[G0W0@ωB97X-D3(BJ)//ωB97X-D3(BJ)] gaseous Pt(OH)(hfac), name: (hexafluoroacetylacetonato)(hydroxo)platinum (remark: not checked against measurements): electron binding energy of occupied level 25, numbered downward from the highest with degenerate levels taken together = 24.3 eV, electron binding energy of occupied level 26, numbered downward from the highest with degenerate levels taken together = 25.2 eV, electron binding energy of occupied level 27, numbered downward from the highest with degenerate levels taken together = 26.2 eV, electron binding energy of occupied level 28, numbered downward from the highest with degenerate levels taken together = 30.0 eV, electron binding energy of occupied level 29, numbered downward from the highest with degenerate levels taken together = 33.6 eV, electron binding energy of occupied level 30, numbered downward from the highest with degenerate levels taken together = 38.7 eV
[G0W0@ωB97X-D3(BJ)//ωB97X-D3(BJ)] gaseous Ir(acac)3, name: tris(acetylacetonato)iridium (remark: not checked against measurements): electron binding energy of occupied level 25, numbered downward from the highest with degenerate levels taken together = 23.7 eV, electron binding energy of occupied level 26, numbered downward from the highest with degenerate levels taken together = 24.4 eV, electron binding energy of occupied level 27, numbered downward from the highest with degenerate levels taken together = 31.3 eV
[G0W0@ωB97X-D3(BJ)//ωB97X-D3(BJ)] gaseous Cu(OH)(Me-amd), name: (N,N'-dimethylacetamidinato)(hydroxo)copper (remark: not checked against measurements): electron binding energy of occupied level 25, numbered downward from the highest with degenerate levels taken together = 14.8 eV, electron binding energy of occupied level 26, numbered downward from the highest with degenerate levels taken together = 14.9 eV, electron binding energy of occupied level 27, numbered downward from the highest with degenerate levels taken together = 15.4 eV, electron binding energy of occupied level 28, numbered downward from the highest with degenerate levels taken together = 15.8 eV, electron binding energy of occupied level 29, numbered downward from the highest with degenerate levels taken together = 16.4 eV, electron binding energy of occupied level 30, numbered downward from the highest with degenerate levels taken together = 16.5 eV
[G0W0@ωB97X-D3(BJ)//ωB97X-D3(BJ)] gaseous InEt(hmds), name: (bis(trimethylsilyl)amido)(ethyl)indium (remark: not checked against measurements): electron binding energy of occupied level 25, numbered downward from the highest with degenerate levels taken together = 23.7 eV, electron binding energy of occupied level 26, numbered downward from the highest with degenerate levels taken together = 23.8 eV, electron binding energy of occupied level 27, numbered downward from the highest with degenerate levels taken together = 24.1 eV, electron binding energy of occupied level 28, numbered downward from the highest with degenerate levels taken together = 24.7 eV
[G0W0@ωB97X-D3(BJ)//ωB97X-D3(BJ)] gaseous Rh(Me-amd)(cod), name: (1,5-cyclooctadiene)(N,N'-dimethylacetamidinato)rhodium (remark: not checked against measurements): electron binding energy of occupied level 25, numbered downward from the highest with degenerate levels taken together = 19.2 eV, electron binding energy of occupied level 26, numbered downward from the highest with degenerate levels taken together = 20.9 eV, electron binding energy of occupied level 27, numbered downward from the highest with degenerate levels taken together = 21.1 eV, electron binding energy of occupied level 28, numbered downward from the highest with degenerate levels taken together = 21.8 eV, electron binding energy of occupied level 29, numbered downward from the highest with degenerate levels taken together = 22.7 eV, electron binding energy of occupied level 30, numbered downward from the highest with degenerate levels taken together = 23.7 eV
[G0W0@ωB97X-D3(BJ)//ωB97X-D3(BJ)] gaseous TaCl4(OPh), name: tetrachloro(phenoxo)tantalum (remark: not checked against measurements): electron binding energy of occupied level 25, numbered downward from the highest with degenerate levels taken together = 24.8 eV, electron binding energy of occupied level 26, numbered downward from the highest with degenerate levels taken together = 25.3 eV, electron binding energy of occupied level 27, numbered downward from the highest with degenerate levels taken together = 26.7 eV, electron binding energy of occupied level 28, numbered downward from the highest with degenerate levels taken together = 31.9 eV
[G0W0@ωB97X-D3(BJ)//ωB97X-D3(BJ)] gaseous SiCl3(OCH2CF3), name: trichloro(2,2,2-trifluoroethoxy)silane (remark: not checked against measurements): electron binding energy of occupied level 25, numbered downward from the highest with degenerate levels taken together = 38.5 eV, electron binding energy of occupied level 26, numbered downward from the highest with degenerate levels taken together = 41.3 eV
[G0W0@ωB97X-D3(BJ)//ωB97X-D3(BJ)] gaseous Fe(dmbd)(CO)3, name: tricarbonyl(2,3-dimethylbutadiene)iron (remark: not checked against measurements): electron binding energy of occupied level 25, numbered downward from the highest with degenerate levels taken together = 24.0 eV, electron binding energy of occupied level 26, numbered downward from the highest with degenerate levels taken together = 26.4 eV, electron binding energy of occupied level 27, numbered downward from the highest with degenerate levels taken together = 34.5 eV
[G0W0@ωB97X-D3(BJ)//ωB97X-D3(BJ)] gaseous TiCl4(py), name: tetrachloro(pyridine)titanium (remark: not checked against measurements): electron binding energy of occupied level 25, numbered downward from the highest with degenerate levels taken together = 26.2 eV, electron binding energy of occupied level 26, numbered downward from the highest with degenerate levels taken together = 30.1 eV
[G0W0@ωB97X-D3(BJ)//ωB97X-D3(BJ)] gaseous Ru(EtCp)(dmpd), name: (2,4-dimethylpentadienyl)(ethylcyclopentadienyl)ruthenium (DER) (remark: not checked against measurements): electron binding energy of occupied level 25, numbered downward from the highest with degenerate levels taken together = 20.3 eV, electron binding energy of occupied level 26, numbered downward from the highest with degenerate levels taken together = 21.5 eV, electron binding energy of occupied level 27, numbered downward from the highest with degenerate levels taken together = 22.3 eV, electron binding energy of occupied level 28, numbered downward from the highest with degenerate levels taken together = 22.3 eV, electron binding energy of occupied level 29, numbered downward from the highest with degenerate levels taken together = 24.5 eV, electron binding energy of occupied level 30, numbered downward from the highest with degenerate levels taken together = 25.7 eV